Computed values

Crystal	Symmetry	System	Theory	Remark	Result
fluorine substituting for oxygen in amorphous indium gallium zinc oxide (In:Ga:Zn = 2:1:1)	-	site: O, original neighbors: Ga 1.86 Å, Ga 1.88 Å, Zn 2.10 Å, In 2.14 Å, Fermi level: CBM, reference states: ½F2 and ½O2	DD-PBE0	a learned potential made the glass; not checked against measurements; one site in one model	charged-state formation energy (q = +1) 0.29 eV
dissociation of adsorbed CH3C into adsorbed CH2C and H on the Al/Co-terminated CoAl(110) surface	-	-	harmonic transition-state theory on r2SCAN+rVV10//rev-vdW-DF2	the same calculation in rev-vdW-DF2 missed its lab check on barriers; the slab's lower magnetic state isn't used	log₁₀ of the forward rate constant k_f (s⁻¹) at 200 °C 7.2; log₁₀ of the forward rate constant k_f (s⁻¹) at 300 °C 8.1; log₁₀ of the forward rate constant k_f (s⁻¹) at 400 °C 8.7; lg(k_rev/s⁻¹) at 300 °C, site-normalised, unit coverages 4.7
transition state of the gas-phase oxidative addition Ir(MeCp) + H2O → IrH(MeCp)(OH)	-	singlet-state reaction	ωB97X-D3(BJ)	-	r_O–H (breaking bond) 1.19 Å; Mayer bond order of the scissile oxygen–hydrogen bond 0.48; Ir···O separation in the nascent bond 2.08 Å; BO_Mayer(Ir–O) of the forming bond 0.48; Ir···H separation in the nascent bond 1.74 Å; BO_Mayer(Ir–H) of the forming bond 0.55
Cu2O(100) with 5.6 bridging OH per nm² (a model of copper's native oxide), carrying the product of Mo(CO)6 → Mo(CO)5* + CO	-	reaction Mo(CO)5* + H2 → Mo(CO)4(H2)* + CO, in-plane cell area 1.43 nm², pressure of the gas 10 Pa	transition-state theory on rev-vdW-DF2//r2SCAN+rVV10	not checked against measurements; a lower path may exist; the ligand could probably leave far faster unaided	log10(r_net / s⁻¹) per site at 150 °C, competing reactions neglected -8.5; log10(r_net / s⁻¹) per site at 250 °C, competing reactions neglected -5.8; log10(r_net / s⁻¹) per site at 350 °C, competing reactions neglected -4.1; log10(r_net / s⁻¹) per site at 450 °C, competing reactions neglected -2.9
the gas-phase dissociative ionization e⁻ + MgCl(OSiMe3) → Mg(OSiMe3)⁺ (rearranged) + Cl + 2 e⁻	-	-	PBE0-D3(BJ)//ωB97X-D3(BJ)	not checked against measurements	0 K thermochemical limit for the reaction 11.72 eV
wz-GaN	-	(0001) film, +2% biaxial strain, homogeneous polarization switching via the h-BN-like structure	DFT (PBEsol)	the same calculation in r2SCAN+rVV10 missed its lab check; real films switch at far lower fields	intrinsic switching field from the maximum slope of the energy path, forward 37.5 MV/cm; theoretical intrinsic coercivity from the steepest slope of the polarization-reversal path, backward 37.5 MV/cm
low-density amorphous InGaZnO4 (5.53 g/cm³)	-	O atom (neighbours Ga at 1.94 Å (which has 5 O), In at 2.08 Å (4 O), In at 2.19 Å (6 O); 3.5 Å from the defect) at an O vacancy (charge 0; the missing O was bonded to 2 In and 2 Ga; nearest metals Ga at 1.7 Å, In at 1.8 Å, In at 2.4 Å, Ga at 2.5 Å and In at 3.3 Å)	LAK on r2SCAN geometries	such values missed their lab check; a learned potential made the glass	¹⁷O QCC (C_Q) 4.40 MHz; EFG asymmetry parameter η 0.46
amorphous Si3N4 with surface densities of 4.3 NH2 and 4.3 NH per nm²	-	reaction N-H* + EtI → N-C2H5* + HI (EtI = iodoethane), in-plane cell area 1.16 nm², pressure of the gas 10 Pa	transition-state theory on HSE06-D3(BJ)//r2SCAN+rVV10	r2SCAN+rVV10 missed its lab check on sticking probabilities; its edge-sharing tetrahedra may be unusually reactive; one patch of a glass that a learned potential made; the adsorbed product is no minimum; the slab has a lower form	log10(r_net / s⁻¹) per site at 150 °C, competing reactions neglected -8.7; log10(r_net / s⁻¹) per site at 250 °C, competing reactions neglected -7.0; log10(r_net / s⁻¹) per site at 350 °C, competing reactions neglected -5.8; log10(r_net / s⁻¹) per site at 450 °C, competing reactions neglected -4.9
polar orthorhombic Hf0.5Zr0.5O2 (space group 29) with a cation-site Te fraction of 3.12%	-	unstressed, one Zr16Hf15TeO64 special quasi-random structure, single-domain, long axis labelled 1, positive 3 along the polarization relative to the fluorite parent phase	DFT-LDA	not checked against measurements	piezo coefficient d33 -2.6 pm/V; piezo coefficient d31 -1.4 pm/V; piezo coefficient d32 -2.2 pm/V; piezo coefficient d15 -2.1 pm/V; piezo coefficient d24 7.7 pm/V; d33,f (clamped film, along c) -3.86 pm/V
amorphous Ga-Zn oxide (Ga:Zn = 1:5)	-	Ga atom (bonded to 4 O; 3.81 Å from the defect) at interstitial H (charge -1; as a hydroxyl; nearest metals Zn at 2.5 Å, Zn at 2.5 Å, Zn at 2.6 Å, Zn at 2.6 Å and Zn at 3.1 Å)	r2SCAN meta-GGA	such values missed their lab check; a learned potential made the glass; metals trap two of the electrons, and in HSE06 such forms are almost never as stable as charge +1; includes a lasting rearrangement of the glass	⁷¹Ga quadrupolar coupling constant C_Q 12.7 MHz; EFG asymmetry parameter η 0.70
clean Ir(111) surface	-	adsorbed product of the step AlCl3 → AlCl2* + Cl*, coverage 0.98 × 10¹⁴ cm⁻²	r2SCAN on r2SCAN+rVV10 geometries	the product may have lower forms	electron work function (EWF) with adsorbate 5.71 eV
SiF4 on fully dehydroxylated α-quartz SiO2(0001), closed by siloxane bridges	-	adsorbed as the whole molecule, 0.70 per square nanometre	r2SCAN+rVV10	not checked against measurements	E_ads (negative for stable adsorption) -0.28 eV
gaseous ZnCl(NH2)	-	name: amidochlorozinc	binary-encounter-Bethe (BEB) theory on Hartree-Fock orbitals with an ωB97M-V threshold	not checked against measurements	total electron ionization cross section at 10 eV 0.0202 Å²; total electron ionization cross section at 12 eV 0.253 Å²; total electron ionization cross section at 15 eV 1.27 Å²; total electron ionization cross section at 20 eV 3.12 Å²; total electron ionization cross section at 30 eV 5.62 Å²; total electron ionization cross section at 50 eV 7.84 Å²
RuAl	Pm-3m	step along [001] on the (110) surface, unreconstructed, one layer high, from the vicinal (320) surface with terraces 10.5 Å wide, lowest-energy edge termination in PBEsol at midway chemical potentials, whose least coordinated atom is Al with 8 neighbours, with 0.5 more Al atoms per period than the crystal and its terraces would have	DFT (PBEsol)	the same calculation in r2SCAN+rVV10 missed its lab check; the unreconstructed terrace may be unstable against steps	step formation energy per period at chemical potentials midway between the elemental limits -313 meV; E_step per unit length (μ midway between the pure-element limits) -105.0 meV/Å; step energy per repeat unit under Ru-rich conditions (Δμ_Ru = 0 relative to elemental Ru) -6 meV; step energy per repeat unit under Al-rich conditions (Δμ_Al = 0 relative to elemental Al) -620 meV
bare W(110)	-	adsorbed product of the step SiMe3(NMe2) → SiMe3* + NMe2*, coverage 0.88 per nm²	r2SCAN on r2SCAN+rVV10 geometries	the product may have lower forms	electron work function (EWF) with adsorbate 3.65 eV
polar orthorhombic HfO2 with both Si substitution (3.12% of cation sites) and uncompensated O-site vacancies (3.12% of O sites)	-	fully relaxed, single Hf31SiO62 SQS	r2SCAN+rVV10	-	density (ρ) 10.402 g/cm³; effective polar vibrational mode frequency 313 cm-1
the gas-phase reaction BH3 → BH + H2	-	-	transition-state theory on ωB97M(2)//ωB97M-V with Lindemann falloff	the same calculation in ωB97M-V missed its lab check on main-group rates	log10 of the rate constant in s⁻¹ at 300 °C in 100 Pa of N2 -22.2
gas-phase ion-pair formation e⁻ + CF3COMe → CF3⁻ + CH3CO⁺ + e⁻	-	parent molecule: 1,1,1-trifluoroacetone	ωB97M-V//ωB97X-D3(BJ)	not checked against measurements	0 K thermochemical limit for the reaction 8.72 eV
CoSi	P2_13, #198	unsupported (100) film with a thickness of 0.66 nm, made, 12 atomic layers, both surfaces Co/Si-terminated and cleaved 1.32 Å above the next Co/Si layer	RPBE on rescaled r2SCAN geometries	this method missed its lab check on elements' work functions	Φ 4.57 eV
reaction Al(acac)(CH3)* → Al(acac)* + CH3* on Mo(110)	-	acac: acetylacetonate	harmonic transition-state theory on RPBE//rev-vdW-DF2	-	log₁₀ of the forward rate constant k_f (s⁻¹) at 200 °C -1.6; log₁₀ of the forward rate constant k_f (s⁻¹) at 300 °C 0.8; log₁₀ of the forward rate constant k_f (s⁻¹) at 400 °C 2.5; lg(k_rev/s⁻¹) at 300 °C, site-normalised, unit coverages 5.2
NiSi	Pnma	Al-O pair (Al on Si's site and O off-centre on a vacant Ni site), MnP type structure, 96-site supercell, 4.46 Å apart, on lattice sites 3.75 Å apart, sharing no host neighbours, O beside 3 Si	r2SCAN meta-GGA	-	nearest O–Si separation 1.74 Å; off-center displacement of O 1.13 Å
gaseous WSF3	-	name: trifluorosulfidotungsten	ωB97M-V//ωB97X-D3(BJ)	not checked against measurements	vertical ionization potential 9.01 eV; first adiabatic ionization energy 8.10 eV; AEA 2.38 eV; vertical detachment energy (VDE) of the anion 3.19 eV
zinc-blende GeSi	-	Ag-on-Si substitution (AgSi)	r2SCAN meta-GGA	-	shortest Ag–Ge bond length, q = 0 2.44 Å; displacement of Ag from the lattice site in charge state 0 0.02 Å; shortest Ag–Ge bond length, q = -1 2.42 Å; displacement of Ag from the lattice site in charge state -1 0.02 Å; shortest Ag–Ge bond length, q = -2 2.41 Å; displacement of Ag from the lattice site in charge state -2 0.04 Å
aqueous cleavage of the Sn-O bond of Sn(OH)3-OSn(OH)2CH3 (a cluster model of a tin-oxo resist) by HF2⁻	-	extra explicit H2O: 3, etchant: 1 mol/L, path: alternative to lowest found, mechanism: metal binds incoming group first	r2SCAN-D4/SMD//B3LYP-D4	this method missed its lab check; the metal has fewer neighbors than in many solids, so may react far more easily than its film; the metal may hold too few waters; ωB97M-V's barriers on metals are below measured ones; forms with a further bridge, which can be much lower, were left out	Gibbs energy of activation at 25 °C taken as the largest increase from the reactants or any preceding minimum 56.5 kJ mol⁻¹